SmLa2Na3S6 (C2/m) was studied in r2SCAN+rVV10, where its shortest Sm–S bond length equals 2.81 angstrom, its shortest La–S bond length equals 2.88 angstrom and its shortest Na–S bond length equals 2.93 angstrom.

Within r²SCAN, Bi16O25 (I-42m) is found to have a shortest Bi–O bond length of 2.08 angstrom.

Within r²SCAN, Ti3N (R-3c) is found to have a shortest Ti–N bond length of 2.07 angstrom.

Within r²SCAN, Zn4Rh2Ca3 (C2/m) is found to have a shortest Rh–Zn bond length of 2.46 angstrom, a shortest Ca–Rh bond length of 3.00 angstrom and a shortest Ca–Zn bond length of 3.07 angstrom.